First-principles data

| compound | system | theory | remark | nuclear quadrupole coupling constant C_Q of ¹⁷O [MHz] | η_Q |
|---|---|---|---|---|---|
| amorphous 1:4:1 indium-gallium-zinc oxide | O atom (bonded to 1 In and 2 Ga; 2.37 Å from the defect) at interstitial H (charge -1; as a hydroxyl; nearest metals Ga at 2.4 Å, Zn at 2.4 Å, Ga at 2.5 Å, Ga at 2.5 Å and In at 2.8 Å) | DFT-r2SCAN | such values missed their lab check; a learned potential made the glass; metals trap two of the electrons, and in HSE06 such forms are almost never as stable as charge +1 | 5.21 | 0.12 |